Computed values

the gas-phase protolysis RuCl2(CO)3 + N2H4 → Ru(NH2NH)Cl(CO)3 + HCl by transition-state theory with Eckart tunneling on PBE0-D3(BJ)//ωB97X-D3(BJ) (remark: the same calculation in ωB97M-V missed its lab check on rates; overstated, as the saddle lies below the reactants; the pair may be trapped as a complex) -> log10 of the rate constant in cm³ molecule⁻¹ s⁻¹ (100 °C, high-pressure limit) -10.6, log10 of the rate constant in cm³ molecule⁻¹ s⁻¹ (200 °C, high-pressure limit) -11.4, log10 of the rate constant in cm³ molecule⁻¹ s⁻¹ (300 °C, high-pressure limit) -12.0, log10 of the rate constant in cm³ molecule⁻¹ s⁻¹ (400 °C, high-pressure limit) -12.4